ScSiCl (001) [P4/nmm, tetragonal]; r2SCAN+rVV10; surface energy γ: 0.20 J/m^2
PtSrP (10$\bar{1}$2) [P6$_{3}$/mmc, hexagonal]; DFT (r2SCAN); surface energy γ: 0.83 J/m^2
GaAcSi (10$\bar{1}$1) [P$\bar{6}$m2, hexagonal]; DFT (r2SCAN); surface energy γ: 0.81 J/m^2
Be$_{4}$Hf$_{3}$H (001) [Imm2, orthorhombic]; DFT (r2SCAN); surface energy γ: 1.94 J/m^2
Heusler Ni2ZrGa [Fm-3m], (110) surface, no spin; DFT (PBE); surface energy γ: 1.53 J/m^2
Cu$_{4}$Rb$_{3}$Se$_{4}$ (40$\bar{1}$) [C2/m, monoclinic]; DFT (PBE); surface energy γ: 0.19 J/m^2
scandium oxyfluoride (ScOF) [Fdd2, orthorhombic], (110) surface plane; DFT (r2SCAN); surface energy γ: 0.89 J/m^2
Mo$_{2}$N$_{3}$ (112) [C2/m, monoclinic]; DFT (r2SCAN); surface energy γ: 2.44 J/m^2